At the r²SCAN level, a Ga atom (bonded to 5 O; 3.07 Å from the defect) at interstitial H (charge +1; as a hydroxyl; nearest metals Zn at 2.4 Å, In at 2.7 Å, Zn at 2.9 Å, Ga at 3.0 Å and Zn at 3.0 Å) in amorphous InGaZnO4 (cooled at 3 K/ps) (remark: such values missed their lab check; a learned potential made the glass; includes a lasting rearrangement of the glass) shows a nuclear quadrupole coupling constant C_Q of ⁷¹Ga of -6.0 MHz and an EFG asymmetry parameter η of 0.46.